DFT results

compound; space group; case; functional; result
HfZr3Pd2; P4mm; -; r2SCAN meta-GGA; volume per atom 19.8 Å³ per atom
Th₃As₅S; #12; (0 0 1) slab; RPBE; ΔE_O (RPBE) -0.02 eV
NiHfGe; #62; -; r²SCAN+rVV10; "ρ_calc 11.47 g cm⁻³; energy of cohesion 6.03 eV/atom; Fermi-level density of states 0.113 per eV per atom"
GaHfSe3; P-3m1; -; r²SCANh; heat of formation -1.25 eV/atom
Hf₂O₃S; #14; -; HSE06 hybrid DFT; theoretical Eg^dir 3.11 eV
Al₃MoZr₂; #63; -; r2SCAN meta-GGA; volume per atom 17.9 Å³ per atom
CsAt; Pm-3m; -; r²SCAN+rVV10; net magnetic moment μ 0.00 μ_B/atom
ordered Zr₀.₂₅Ti₀.₇₅N; #221; -; r2SCAN meta-GGA; volume per atom 10.2 Å³ per atom